{"compound": "ST12 Ge", "method": "r2SCAN", "distance to the convex hull [meV per atom]": 177, "atomisation energy per atom [eV atom⁻¹]": 3.70, "density ρ [g cm⁻³]": 5.77, "lab value": "density 5880 kg/m³ (γ, tP12, metastable, decompressed from high pressure); Ge (diamond structure, Fd-3m): cohesive energy 3.85 eV per atom (single crystal)"}
{"compound": "ordered Hf0.5Ti0.5O2", "space_group": "P2/c", "method": "r2SCAN", "E_coh with spin-orbit coupling [eV atom⁻¹]": 7.22}